| formula | method | d<sub>TS</sub>(Ti-I), breaking bond [Å] | imaginary frequency of the transition state (magnitude, rigid slab) [cm-1] | Bader charge on the adsorbate in the transition state (net) [e] | zero-point energy correction to the forward activation energy [eV] |
|---|---|---|---|---|---|
| Ti(HI)(NH)I(ads) → Ti(NH)I(ads) + HI(ads) on mixed-terminated (N/Ti) TiN(100) | rev-vdW-DF2 | 3.63 | 46 | -0.25 | 0.01 |